We ran HISS on near-interfacial V_N in an amorphous Al2O3/Si3N4 bilayer, both layers amorphous (at a depth of 1.8 Å in amorphous Si3N4 from interface 2, 3-fold coordinated by Si) (remark: one site in one model; a metastable level in HSE06; the same calculation in HSE06 missed its lab check) and found that its thermodynamic transition level ε(+3/+2) relative to the valence band maximum of amorphous Si3N4 is 1.84 eV and its thermodynamic transition level ε(+2/+1) relative to the valence band maximum of amorphous Si3N4 is 1.00 eV. We ran detailed balance with unit sticking on RPBE//rev-vdW-DF2 on PH3 adsorbed on the Si-terminated (10-11) surface of hexagonal MoSi2 (remark: the same calculation in rev-vdW-DF2 missed its lab check on binding energies) and found that its log10(kd/s⁻¹) for desorption at 200 °C is 12.8, its log10(kd/s⁻¹) for desorption at 300 °C is 13.4 and its log10(kd/s⁻¹) for desorption at 400 °C is 13.8. When Nb_3 on NH-terminated TiN(111), NH filling every site of the next N layer is calculated with r2SCAN+rVV10 (remark: an idealized termination; this method missed its lab check; reactions weren't searched for, so a lower one may exist), the energy of the configuration with broken surface bonds relative to the lowest-energy intact one is -5.14 eV. When the breakup of surface-bound CH3OH into adsorbed CH3 and OH fragments on the (321) face of molybdenum already carrying 3.6 N(CH3)2 per square nanometer (lateral cell area: 1.11 nm²) is calculated with optB88-vdW//rev-vdW-DF2 (remark: the same calculation in rev-vdW-DF2 missed its lab check on clean surfaces' barriers), the ETS − EIS, with the adsorbed reactant as initial state is 0.71 eV, the reverse reaction barrier with respect to separately adsorbed products is 2.78 eV, the transition-state level on the energy profile, with the gas-phase reactant as zero is 0.28 eV and the coverage-induced shift of the transition-state energy from its clean-surface value, both relative to the gas phase is 0.61 eV. When the surface reaction Si2H6* + I* → SiH3SiH2* + HI* on the Si-terminated Mo5Si3(110) surface is calculated with harmonic transition-state theory on optB88-vdW//rev-vdW-DF2 (remark: the same calculation in rev-vdW-DF2 missed its lab check on barriers; the path's real top is probably higher; only an estimate, as no saddle converged; a reactant or product has no intact minimum), the 300 °C reverse rate constant per site at unit coverages, log10(k/s⁻¹) is 13.1. We ran LAK with a full core hole on r2SCAN geometries on an O atom (of a hydroxyl; neighbours Zn at 1.88 Å (which has 4 O), In at 2.13 Å (5 O); H at 1.016 Å; 1.02 Å from the defect) at interstitial H (charge +1; as a hydroxyl; nearest metals Zn at 2.3 Å, In at 2.7 Å, Zn at 2.8 Å, In at 2.9 Å and Zn at 3.0 Å) in amorphous In-Zn oxide (In:Zn = 1:2) (remark: such values missed their lab check; a learned potential made the glass; includes a lasting rearrangement of the glass) and found that its O K-edge absorption onset shift relative to the same atom without the defect is 1.22 eV and its defect-induced shift of the same atom's O K-edge absorption centroid is 0.79 eV. When a Ga atom (neighbours O at 1.88, 1.94, 1.99, 2.14 and 2.19 Å; H at 1.73 Å; nearest metal In at 2.89 Å; 1.73 Å from the defect) at interstitial H (charge -1; as H on metal; nearest metals Ga at 1.7 Å, Ga at 1.9 Å, Ga at 2.8 Å, Ga at 2.9 Å and In at 3.3 Å) in a-InGaZnO (In:Ga:Zn = 3:2:1) is calculated with HSE06 ΔSCF on r2SCAN geometries (remark: not checked against measurements; a learned potential made the glass; usually not the lowest form at this charge; without the cell's charged background, about 0.2 eV higher per unit of positive charge), the Ga 2p core-level binding energy shift relative to the Ga average in the defect-free film is -0.34 eV. When the Y-Zn pair (Y(Al)–Zn(Al)) in alpha-Al2O3 (charge -1, atom: O with 2 Al at 1.75 to 1.83 Å, 1 Y at 2.04 Å and 1 Zn at 2.18 Å, 2.0 Å from the defect) is calculated with r2SCAN ΔSCF (remark: such values missed their lab check), the O 1s BE shift vs. pristine crystal is -1.37 eV, the initial-state component of the oxygen 1s XPS chemical shift, referenced to the defect-free host is -1.23 eV and the final-state term of the O 1s CLS (referenced to the defect-free bulk) is -0.14 eV. When N_i close to the Si(001)–Si4O5N2 boundary (1.5 Å into Si from interface 2, q=+1 bonding 3 Si, q=-1 bonding 2 Si, EF at VBM(Si), N2 molecule reservoir) is calculated with r2SCAN meta-GGA (remark: one site in one model; includes a wider rearrangement of the stack; the defect moves or rebonds away from this site; not checked against measurements), the ΔHf (q = +1) is -0.46 eV. We ran transition-state theory on RPBE with r2SCAN+rVV10's prefactor on an isolated Co adatom on Ta(110) with 25% Au in the top layer (remark: not checked against measurements; the added element's arrangement is assumed) and found that its site-to-site jump frequency per path along the easiest direction at 25 °C is 0.0042 s⁻¹, its site-to-site jump frequency per path along the easiest direction at 100 °C is 4.2 s⁻¹, its site-to-site jump frequency per path along the easiest direction at 250 °C is 11000 s⁻¹ and its site-to-site jump frequency per path along the easiest direction at 400 °C is 910000 s⁻¹. We ran B3LYP-D4/C-PCM with no outer waters on the [TaO(C2H3O2)(OH)4]²⁻ dianion in the aqueous phase (distorted octahedral, singlet, ligand bound by 1 carboxyl O; ligand, in any protonation state: acetate) and found that its Ta–O_carboxyl bond distance is 2.354 Å, its Ta–oxo bond length is 1.794 Å, its shortest Ta–O(hydroxo) bond distance is 1.995 Å and its d_max(Ta–OH) is 2.056 Å. When a Zn atom (neighbours O at 1.99, 2.00 and 2.06 Å; H at 1.62 Å; nearest metal In at 3.13 Å; 1.62 Å from the defect) at an O vacancy holding one H (charge +1; as H on metal; the missing O was bonded to 2 In and 1 Zn; nearest metals Zn at 1.9 Å, In at 2.2 Å, In at 2.6 Å, Zn at 2.7 Å and In at 3.3 Å) in amorphous In-Zn oxide (In:Zn = 5:1) is calculated with r2SCAN meta-GGA (remark: such values missed their lab check; a learned potential made the glass; includes a lasting rearrangement of the glass), the ⁶⁷Zn C_Q is -12.8 MHz and the electric field gradient asymmetry parameter is 0.74. We ran HISS on an As dangling bond (backed by one As, one Ga and one In) with added SH near the interface of Al2O3 on As-terminated In0.5Ga0.5As(001) (0.9 Å into the In0.5Ga0.5As from its upper (001) interface with Al2O3, arsenic-terminated (interface 1)) (remark: one site in one model; one charge is only metastable; a lower structure may be missing; the passivant also bonds to other atoms; the passivant doesn't stay bonded at the defect; the defect moves or rebonds away from this site; the same calculation in HSE06 missed its lab check) and found that its 0/-1 CTL relative to the In0.5Ga0.5As VBM is 1.00 eV and its 0/-2 CTL relative to the In0.5Ga0.5As VBM is 0.87 eV. When AlH2(CH3)* dissociation to AlH(CH3)* + H* on the RuAl(110) surface exposing both Al and Ru is calculated with r2SCAN+rVV10//rev-vdW-DF2 (remark: the same calculation in rev-vdW-DF2 missed its lab check; the slab's lower magnetic state isn't used), the transition-state level on the energy profile, with the gas-phase reactant as zero is -4.39 eV. When the dissociation of adsorbed Si3H8 into adsorbed SiH3SiH2SiH2 and H on the Cl-covered, Si-terminated Mo3Si(110) surface (8.9 Cl nm⁻²) (lateral cell area: 1.35 nm²) is calculated with harmonic transition-state theory on optB88-vdW//rev-vdW-DF2 (remark: the same calculation in rev-vdW-DF2 missed its lab check on clean surfaces' barriers; the surface itself rearranges; the layer rearranges into a higher form than its reference, and a lower one may exist; an adsorbed state may be short-lived; the barrier may be too high, as the path starts above the reactants' lowest state; the saddle has no imaginary mode on a rigid slab; the barrier may be too low, as DFT didn't follow the whole path), the 300 °C reverse rate constant per site at unit coverages, log10(k/s⁻¹) is 2.2. When cyclo[C(O)CHCH2CHCHCHCHCH]* + * → cyclo[CCHCH2CHCHCHCHCH]* + O* over Rh(100) is calculated with r2SCAN+rVV10//rev-vdW-DF2 (remark: the same calculation in rev-vdW-DF2 missed its lab check), the ETS − EIS, with the adsorbed reactant as initial state is 1.54 eV. We ran rev-vdW-DF2 on the band of the antisymmetric Si-C stretch of CH3 bonded to Si (mixed with the rock of CH3 bonded to Si; 2 modes per cell) at the reacting site before the step O-SiMe3* + AlCl3 → O-AlCl2* + SiMe3Cl (earlier: SiMe3(NMe2) binds at O-H and loses NMe2 as HNMe2) on α-cristobalite SiO2(101) with 4.9 single silanols per nm² (1.6 nm² cell) (remark: not checked against measurements; less sure, as it couples to atoms that were held) and found that its IR intensity per cell with the field normal to the surface is 1.3 km/mol. We ran rev-vdW-DF2//r2SCAN+rVV10 on EtSH adsorbed on hydroxylated monoclinic ZrO2(-111), with 2.3 terminal OH, 2.3 bridging OH and 2.3 H2O per nm² (0.75 intact molecules per nm²) (remark: not checked against measurements) and found that its E_slab+ads − E_slab − E_ads,free is -0.81 eV. When the O vacancy (V(O)) in ZnGaInO4 (space group P2/m, monoclinic) (Ga and Zn ordered in rows, charge +1, spin 1/2, on the O site with 3 In and 1 Zn at a mean 2.12 Å, about Cs symmetry, nucleus: O with 1 Ga at 1.99 Å and 3 In at 2.18 to 2.23 Å, 2.18 Å from the atom with the most spin, mean of 2 alike) is calculated with PBEsol on HSE06 geometries (remark: this charge is never the stable one), the a_iso(¹⁷O) is -59.3 MHz, the anisotropic ¹⁷O hyperfine coupling constant b (A∥ = a + 2b) is -6.81 MHz, the ¹⁷O quadrupole coupling constant is -1.75 MHz and the net spin within the atom's Voronoi cell is 0.052 electrons. When the recoil ejection of CuH from the surface of (111)-oriented copper with 9.1 × 10¹⁴ hydrogen atoms/cm² added to its bare surface (outward normal recoil on the CuH moiety as a whole, bridging ligands shared with neighbours included, surface coordination 9 Cu-Cu/1 Cu-H/2 H-Cu, Cu 0.93 Å down from the highest atom, 0.66 nm² surface cell, 0 K) is calculated with r2SCAN meta-GGA, the average Bader charge on the bonded Cu neighbours prior to recoil is 0.07 e and the average Bader charge on the bonded H neighbours prior to recoil is -0.26 e. We ran r2SCAN-D4//ωB97X-D3(BJ) on the gas-phase protolysis ZrCl4 + CH3SH → Zr(CH3S)Cl3 + HCl (remark: the same calculation in ωB97M-V missed its lab check on activation energies; the saddle lies below the separated products) and found that its ΔH‡(298 K) relative to separated reactants on the singlet surface is 45.7 kJ mol⁻¹. We ran rev-vdW-DF2 on the reaction Ni(Me-amd)2* → Ni(Me-amd)* + Me-amd* on Al/Ni-terminated NiAl(110) precovered with 7.3 CH3 per nm² (1.64 nm² cell, Me-amd: N,N'-dimethylacetamidinate) (remark: this method missed its lab check on clean surfaces' barriers; it binds differently on the clean surface) and found that its coverage-induced shift of the transition-state energy from its clean-surface value, both relative to the gas phase is 2.23 eV. We ran DD-PBE0 on HSE06 geometries on Ru on In's site in bixbyite In2O3 (space group Ia-3) (charge +1, spin 1, on the In site with 6 O at a mean 2.18 Å, about Ci symmetry, nucleus: In with 6 O at 2.11 to 2.22 Å, 3.83 Å from the atom with the most spin, mean of 2 alike) and found that its quadrupolar coupling constant CQ of ¹¹⁵In is -141 MHz and its net spin within the atom's Voronoi cell is 0.003 electrons. We ran transition-state theory on RPBE with PBEsol's prefactor on a single Zn adatom at an A step (with a square microfacet) of Ru(0001) (remark: the same calculation in r2SCAN+rVV10 missed its lab check on barriers) and found that its hop frequency per pathway along the bottom of the step at 25 °C is 910000 s⁻¹, its hop frequency per pathway along the bottom of the step at 100 °C is 2e+07 s⁻¹, its hop frequency per pathway along the bottom of the step at 250 °C is 6.8e+08 s⁻¹ and its hop frequency per pathway along the bottom of the step at 400 °C is 4.8e+09 s⁻¹. We ran r2SCAN meta-GGA on a Ni-for-La substitution (Ni(La)) in A-La2O3 (overall spin moment 4 μB when the defect charge is +1, 3 μB when it is 0) (remark: the same atoms are lower as another defect; the host also self-traps holes; from an extrapolated curve; such barriers missed their lab check, and real ones can be far lower) and found that its classical hole capture barrier at charge 0 from the configuration coordinate diagram is 0.05 eV and its Eb (Marcus), hole capture, q = 0 is 0.06 eV. We ran HSE06 hybrid DFT on the Ge-Si pair (Ge(Y)–Si(Y)) in cubic Y2O3 (charge +1, spin 1/2, on the Y site with 6 O at a mean 2.28 Å and the Y site with 6 O at a mean 2.28 Å, about C1 symmetry, nucleus: Ge with 3 O at 1.82 to 1.89 Å, part of the defect and with the most spin) (remark: this charge is never the stable one; the sign means little, as η is near 1) and found that its CQ(⁷³Ge) is 21.3 MHz and its asymmetry parameter η is 0.90. When the reaction SiH2Cl2* → SiHCl2* + H* on Si-terminated IrSi(011) (axes b < a < c) precovered with 2.5 CH2CHCH2 per nm² (1.57 nm² cell) is calculated with harmonic transition-state theory on RPBE//rev-vdW-DF2, the 300 °C reverse rate constant per site at unit coverages, log10(k/s⁻¹) is -3.5 and the log10(reaction probability per collision from the gas) at 300 °C, site blocking by the layer ignored is -18.0. We ran r2SCAN+rVV10 on initially bare monoclinic WO3(001), after replacing 3.7 O per nm² by 2 Cl each (1.08 nm² cell) and found that its shift of the vacuum level from the unmodified surface, relative to the potential deep in the slab is 0.40 eV. We ran ωB97M-V//r2SCAN+rVV10 on the reaction N-H* + Cu(acac)2 → N-Cu(acac)* + Hacac (first ligand exchange) on β-Si3N4(0001) with 6.0 NH2 and 6.0 NH per nm² (1.50 nm² cell) (remark: not checked against measurements) and found that its adsorption energy prior to reaction, negative for binding is -1.19 eV, its E(separated products) − E(separated reactants) is 0.53 eV, its reaction energy for the lowest-energy site found, between separated reactants and separated products is 0.01 eV, its reaction energy ΔE, separated reactants → adsorbed products (before desorption) is -0.23 eV and its E_des of the gaseous product is 0.76 eV. We ran PBE0-D3(BJ) on r2SCAN+rVV10 geometries on the reaction Si-O + HF → Si-F + H-O of one molecule with one Si-O bond in amorphous phase of CaMgSi2O6 (single site picked for low TS energy, d(Si–O) = 1.62 Å, attacked Si coordination 4 O, leaving O coordination 1 Si + 2 Mg, angles to the bond at that O = 110°, 120°) (remark: a learned potential made the glass) and found that its calculated zone-centre energy gap of the cell prior to the molecule's arrival is 6.59 eV and its calculated Γ–Γ gap of the periodic cell at the reactant-complex geometry is 6.61 eV. We ran RPBE on an isolated Rh adatom at the B-type step (triangular microfacet) on Ir(111) (remark: the same calculation in r2SCAN+rVV10 missed its lab check on barriers) and found that its migration barrier on the upper terrace, by hopping is 0.231 eV, its diffusion barrier for hopping along the lower step edge is 0.624 eV, its activation energy for hopping down over the step edge, starting at the upper edge is 0.410 eV, its EES (hopping), descent saddle relative to terrace saddle is 0.015 eV, its step-descent barrier by exchange, from the upper step edge is 0.869 eV and its ΔEES for the exchange mechanism, ETS(descent) − ETS(terrace) is 0.473 eV. We ran r2SCAN+rVV10 on planar-constrained hexagonal h-ZnO with 8.33% of the cations replaced by Na and 8.33% by Al (fully relaxed, single Zn40Na4Al4O48 SQS) and found that its average effective coordination number of Zn is 4.4, its mean Zn bond length is 2.025 Å, its average effective coordination number of Na is 4.8, its mean Na bond length is 2.201 Å, its average effective coordination number of Al is 4.7 and its mean Al bond length is 1.867 Å.